Task: estimate the r²SCAN+SOC result for holes in IrSbAs (P21/c) (remark: The undoped crystal's own electrons and holes change the coefficient by 10 μV/K or more up to 10¹⁸ per cm³ at 900 K, and the second set's often at heavier doping and lower temperature too. Those values hang on the gap, and on giving electrons and holes the same relaxation time. r2SCAN usually makes a gap too narrow. HSE06 gives these bands a gap of 1.22 eV).
Answer: Seebeck coefficient at 300 K (doping 1e+18 per cm³) 538 μV/K, Seebeck coefficient at 300 K (doping 1e+19 per cm³) 342 μV/K, Seebeck coefficient at 300 K (doping 1e+20 per cm³) 168 μV/K and Seebeck coefficient at 300 K (doping 1e+21 per cm³) 58 μV/K